First-principles data

Formula; Case; Functional; Remark; Iridium-carbon distance in the activated complex (bond being broken) [angstrom]; Magnitude of the TS imaginary frequency with the slab atoms held fixed [cm^-1]; net charge on the adsorbate at the saddle point (Bader partitioning) [e]; ΔZPE‡ (forward) [eV]
reaction Ir(EtCp)(cod)* → Ir(EtCp)* + cod* on Ir(111) precovered with 5.6 CO per nm²; 1.61 nm² cell, cod: 1,5-cyclooctadiene; rev-vdW-DF2; "the barrier may be too high, as the path starts above the reactants' lowest state; DFT didn't follow the whole path"; 2.30; 151; 0.68; -0.18